According to CHGNet 0.3.0+D3(BJ) (machine-learned potential), a (0001)-oriented surface of hexagonal Ga2Se3 (space group #178) (16.0 Å thick) has a surface energy of 0.19 J/m2.